Computed values

As measured, TiN (Fm-3m) has a work function of 3.75 eV. Within RPBE, TiN (001) (film 12.6 angstroms in thickness) is found to have a work function Φ of 2.67 eV. Within DFT-PBEsol, W5Mo2 (100) [Fmmm] (film 4.7 angstroms in thickness) is found to have a work function Φ of 4.27 eV.